DFT results

r²SCAN+rVV10 predicts that WSSe monolayer (Se side down)/nickel(111) has an ideal work of separation (unrelaxed) of 1.02 J m⁻², an equilibrium interlayer distance deq of 2.37 Å, a WF of the contact of 4.99 eV and a vacuum level (VL) shift due to the added sheet of -0.108 eV.